Formula, Symmetry, Theory, Result
TaRh2Ir, "P4/mmm, #123", r2SCAN, g(EF) 0.39 per eV per atom
Sr3SiAs4, "Pnma, #62", r2SCAN+rVV10 shifted to the HSE06 gap, calculated absorption onset relative to the band gap 0.07 eV; direct-transition absorption onset at α = 10 × 10⁴ cm⁻¹ 1.98 eV; absorption coefficient at 589 nm from direct transitions 24 per μm; ideal solar cell efficiency for a 0.5 μm thick absorber with direct absorption only 26.8 %
Zr4SiSb7, "Pm, #6", r2SCAN, ρλ product along the least favorable axis 178 ×10⁻¹⁶ Ω m²
Li3CuAt4, I-42m, r2SCAN+rVV10, nearest-neighbour Cu–At distance 2.70 Å; nearest-neighbour Li–At distance 2.83 Å